| crystal | case | method | remark | absolute IR intensity A per cell (E-field perpendicular to the surface) [km/mol] |
|---|---|---|---|---|
| α-quartz SiO2(10-10) with 7.6 vicinal silanols per nm² | band of the antisymmetric Si-O stretch of O bonded to two Si (one mode per cell) at the reacting site after the step O-H* + SiMe3(NMe2) → O-SiMe3* + HNMe2, 1.3 nm² cell | HSE06-D3(BJ) | not checked against measurements; the product may have lower forms | 210 |